DFT results

crystal  system  functional  N↑ − N↓ summed over all B atoms [electrons]  N↑ − N↓ summed over all N atoms [electrons]
hexagonal BN  (V(B)–N(B)) defect complex, q = +1, S = 1, approximately C2v symmetry, experimental lattice  PBEsol on HSE06 geometries  0.36  1.64